Crystal	Case	Method	Remark	⁶⁷Zn C_Q [MHz]
reduced-density amorphous InGaZnO₄ (ρ = 4.75 g cm⁻³)	Zn atom (bonded to 4 O; 2.38 Å from the defect) at interstitial H (charge +1; as a hydroxyl; nearest metals Zn at 2.4 Å, Zn at 2.4 Å, Ga at 2.7 Å, In at 2.9 Å and Zn at 3.4 Å)	HSE06 on r2SCAN geometries	such values missed their lab check; a learned potential made the glass	31.6